Calculated properties

* HCN(ads) → CN(ads) + H(ads) on IrAl(110) with mixed Al/Ir termination: rev-vdW-DF2 (remark: not checked against measurements) reaction energy for separately adsorbed reactants and products -0.41 eV
* Ta (tantalum) (Im$\bar{3}$m), pulled along [100] under a steady isostatic pressure of 4 GPa, otherwise free to deform, stress and strain zeroed after pressurization: DFT-r2SCAN separation of the neighboring tantalum atoms pulled apart most under tensile loading to 12.5% strain 3.692 Å, separation of the neighboring tantalum atoms pulled apart most under tensile loading to 15% strain 3.774 Å, separation of the neighboring tantalum atoms pulled apart most under tensile loading to 16.5% strain 3.822 Å, separation of the neighboring tantalum atoms pulled apart most under tensile loading to 17.5% strain 3.856 Å, separation of the neighboring tantalum atoms pulled apart most under tensile loading to 18.1% strain 3.877 Å, separation of the neighboring tantalum atoms pulled apart most under tensile loading to 18.8% strain 3.897 Å
* borophosphosilicate glass with three B and two P to 14 Si (modelled as Si28B6P4O75), one CO molecule: r2SCAN+rVV10 (remark: not checked against measurements; the glass is a bond-switching model) solution energy at the most stable site (relative to the free gas, negative if bound, median of 5 cells) -0.31 eV, E$_{sol}$ + ΔZPE (lowest-energy site, free-gas reference, negative if bound, median of 5 cells) -0.28 eV
* the reaction BHN(C(CH3)(NCH3))(CH3)* → BN(C(CH3)(NCH3))(CH3)* + H* on Ni(111): harmonic transition-state theory on r2SCAN+rVV10//rev-vdW-DF2 (remark: the same calculation in rev-vdW-DF2 missed its lab check on barriers) log10 of the forward rate constant in s⁻¹ at 200 °C 12.6, log10 of the forward rate constant in s⁻¹ at 300 °C 12.8, log10 of the forward rate constant in s⁻¹ at 400 °C 12.9, log10 of the reverse rate constant in s⁻¹ at 300 °C, per site at unit coverages 9.3